{"compound": "reaction of HF with Ti(OH)₃–OTi(OH)₃ (model compound for TiO₂) that cleaves the Ti–O linkage in aqueous solution", "system": "no further explicit waters, etchant at 1 mol/L, an alternative to the lowest path found, a path on which the metal first binds the new group", "method": "ωB97M-V/C-PCM//B3LYP-D4", "remark": "this method missed its lab check; the metal has fewer neighbors than in many solids, so may react far more easily than its film; the metal may hold too few waters; ωB97M-V's barriers on metals are below measured ones; forms with a further bridge, which can be much lower, were left out", "free energy of activation ΔG_act (25 °C, max. rise from reactants or any prior minimum) [kJ mol⁻¹]": 80.5}
{"compound": "aqueous Si-O bond scission in Si(NH₂)(OH)₂-OSiH₃, a silicon oxynitride cluster, by 2 HF", "system": "associative mechanism, not the lowest pathway located, 3 additional explicit waters, preformed etchant complex at 1 mol/L", "method": "LC-ωPBE-D3(BJ)/SMD//B3LYP-D4", "remark": "this method missed its lab check", "free energy of activation ΔG_act (25 °C, max. rise from reactants or any prior minimum) [kJ mol⁻¹]": 44.6}
{"compound": "rupture of the Si–N linkage upon OH⁻ attack on Si(NH₂)₃–NH₂ (a molecular model of silicon nitride) in aqueous media", "system": "1 explicit waters beyond the reactants, c(etchant) = 1 mol/L, associative", "method": "ωB97M-V/SMD//B3LYP-D4", "remark": "this method missed its lab check; with so few waters the barrier may be far off; ωB97M-V's Si-N barriers are far below those from measured etch rates", "free energy of activation ΔG_act (25 °C, max. rise from reactants or any prior minimum) [kJ mol⁻¹]": 61.7, "log10 of the Eyring rate constant per bond (s⁻¹) at 25 °C and 1 M etchant": 2.0, "log10 k_Eyring (second order, per bond, k in L mol⁻¹ s⁻¹, dilute limit, 25 °C)": 2.0}
{"compound": "HF-induced cleavage of the Sn-O bond in the Sn(OH)₃-OZn(OH)(H₂O)₂ cluster model of an In, Ga, Zn or Sn oxide (e.g. IGZO or ITO), in aqueous solution", "system": "plus 3 explicit H2O, etchant conc. 1 M, route beginning with attachment of the incoming group to the metal", "method": "PBE0-D3(BJ)/SMD//B3LYP-D4", "remark": "this method missed its lab check; the metal has fewer neighbors than in many solids, so may react far more easily than its film; the metal may hold too few waters; ωB97M-V's barriers on metals are below measured ones; forms with a further bridge, which can be much lower, were left out", "free energy of activation ΔG_act (25 °C, max. rise from reactants or any prior minimum) [kJ mol⁻¹]": 58.4, "log10 of the Eyring rate constant per bond (s⁻¹) at 25 °C and 1 M etchant": 2.6}
{"compound": "aqueous reaction SiF₃-N(SiH₃)₂ + F⁻ (Si–N cleavage, SiN_x cluster model)", "system": "microsolvated by 6 extra waters, 1 mol/L etchant, associative route, not the most favorable path found", "method": "ωB97M-V/SMD//B3LYP-D4", "remark": "this method missed its lab check; rough, as a constrained structure stands in for a saddle; ωB97M-V's Si-N barriers are far below those from measured etch rates", "free energy of activation ΔG_act (25 °C, max. rise from reactants or any prior minimum) [kJ mol⁻¹]": 53.2}
{"compound": "Si-C bond breaking by the HF/H₃O⁺ pair in the water-solvated Si(OSiH₃)(OH)₂-CH₃ cluster model of a low-dielectric-constant organosilicate", "system": "reactants plus 3 explicit H2O, preformed etchant complex conc. 1 M, associative mechanism", "method": "LC-ωPBE-D3(BJ)/SMD//B3LYP-D4", "remark": "this method missed its lab check", "free energy of activation ΔG_act (25 °C, max. rise from reactants or any prior minimum) [kJ mol⁻¹]": 161.3, "log10(k_Eyring/s⁻¹) per bond at 25 °C with 1 mol/L pre-associated etchant": -15.5}
{"compound": "wet chemical oxidation of the Si-Si bond of SiH(SiH₃)₂-SiH₃ (Si cluster model) with aqueous H₂O₂", "system": "concerted oxidation pathway, an alternative to the lowest one located, 2 additional explicit waters, etchant concentration 1 mol/L", "method": "DLPNO-CCSD(T)/CBS//B3LYP-D4 plus ωB97M-V/SMD solvation", "remark": "this method missed its lab check", "free energy of activation ΔG_act (25 °C, max. rise from reactants or any prior minimum) [kJ mol⁻¹]": 139.1}
{"compound": "aqueous cleavage of the Si-Si bond of SiF3-SiH2BH3⁻ (a cluster model of boron-doped silicon) by F⁻", "system": "3 additional explicit H₂O, etchant at 1 mol L⁻¹, associative reaction path", "method": "PBE0-D3(BJ)/SMD//B3LYP-D4", "remark": "this method missed its lab check; continuum solvation is poor at so high a charge; a lower path may exist", "free energy of activation ΔG_act (25 °C, max. rise from reactants or any prior minimum) [kJ mol⁻¹]": 130.3, "log10 of the Eyring rate constant per bond (s⁻¹) at 25 °C and 1 M etchant": -10.0}